Computed values

Within PBEsol+D3(BJ), rhombohedral beryllium magnesium mercury sulfide BeMg3Hg3S7 (space group No. 160) is found to have a direction-averaged hole mass mh (harmonic mean) of 0.361 m_e.

Within PBEsol, monoclinic LuAlSi2O7 (space group No. 15) (remark: doubtful) is found to have a direction-averaged hole mass mh (harmonic mean) of 2.156 m_e.

Within PBEsol, GeSi2O6 (space group C2) (+2.4% uniaxial strain along [001], other dimensions held) (remark: doubtful) is found to have a direction-averaged hole mass mh (harmonic mean) of 3.797 m_e.

Within r2SCAN, LaNbO4 (space group Cmmm) (on the lattice of YNbO4) is found to have a direction-averaged hole mass mh (harmonic mean) of 1.183 m_e.

orthorhombic Ga2AlNP2 (space group No. 44) was studied in PBEsol, where its direction-averaged hole mass mh (harmonic mean) equals 0.211 m_e.

monoclinic NaYC2O6 (space group No. 5) (+0.8% [100] uniaxial strain) was studied in PBE (remark: doubtful), where its direction-averaged hole mass mh (harmonic mean) equals 3.617 m_e.

GeTiO4 (space group Cmmm) was studied in PBEsol, where its direction-averaged hole mass mh (harmonic mean) equals 1.641 m_e.

Within r2SCAN+rVV10, rhombohedral scandium gallium magnesium oxide ScGaMgO4 (space group No. 160) (remark: doubtful) is found to have a direction-averaged hole mass mh (harmonic mean) of 1.469 m_e.

WMo3Te8 (space group Pmm2) (+1.6% biaxial strain in the (010) plane) was studied in LDA, where its direction-averaged hole mass mh (harmonic mean) equals 1.227 m_e.

tetragonal CsRbFCl (space group No. 123) was studied in PBEsol (remark: doubtful), where its direction-averaged hole mass mh (harmonic mean) equals 2.714 m_e.

A two-dimensional structure of indium aluminum gallium selenide In3AlGa2Se6 (in-plane εxx = εyy = +4.8%) was studied in PBEsol, where its direction-averaged hole mass mh (harmonic mean) equals 1.588 m_e, its energy difference ΔE with respect to the unstrained lattice equals 32.26 meV/atom and its average in-plane stress σ2D (+ tensile, − compressive) equals 3.051 N/m.

defect chalcopyrite mercury gallium selenide was studied in GLLB-SC, where its direction-averaged hole mass mh (harmonic mean) equals 0.300 m_e.